formula & space group & functional & remark & energy of mixing from LaPS and LaPSe in the Pnma structure [meV/atom] \\
\hline
monoclinic La$_8$P$_8$Se$_7$S & Pm & optB88-vdW & doubtful: it includes the strain energy of another functional's geometry & 6.005 \\